According to HSE06 on r²SCAN+rVV10 geometries, a free-standing (001) slab of polar orthorhombic (Pca21) ZrO$_2$ with 6 cation layers (polar axis: c, cell area: 27 Å², H$_2$O uptake: 1 per face per cell, face labels: as-cut polarization) (remark: not checked against measurements; the film left that phase as it relaxed, and what it became depends on the search) has a slab energy in excess of the bulk crystal and free H$_2$O at 0 K, divided by the total area of both surfaces of 0.428 J m-2 and an energy measured from the monoclinic (P21/c) bulk and a reservoir of free H$_2$O at 0 K of 181.5 meV per cation. According to one-shot HSE06 on r²SCAN+rVV10 orbitals and geometries, a free-standing (001) slab of polar orthorhombic (Pca21) Hf$_{0.5}$Zr$_{0.5}$O$_2$ with 6 cation layers (polar c axis, alternating Hf and Zr planes, 2 O per 26 Å² cell on each surface replaced by 2 F apiece, surfaces labeled by the as-cut polarization) (remark: not checked against measurements; the film left that phase as it relaxed, and what it became depends on the search) has an area-normalized excess energy ΔE/2A (average of both faces, relative to the crystal and free HF and H$_2$O at 0 K) of -1.538 J m-2 and an excess energy over the bulk monoclinic (P21/c) polymorph and free HF and H$_2$O molecules at 0 K of -356.4 meV per cation. At the PBEsol on r²SCAN+rVV10 geometries level, a free-standing HfO$_2$ slab (parent phase: non-polar orthorhombic Pbcn, orientation: (011), cation layers: 3) (bare slab, Miller indices for a 4.9 × 5.7 × 5.2 Å cell) (remark: not checked against measurements; the film left that phase as it relaxed, and what it became depends on the search) shows a surface excess energy per unit area relative to the parent crystal, averaged over both sides of 1.465 J m-2, a ΔE vs. bulk monoclinic (P21/c) of 1286.7 meV per cation and an abs(E$_{vac}$(top face) − E$_{vac}$(bottom face)) of 0.00 eV.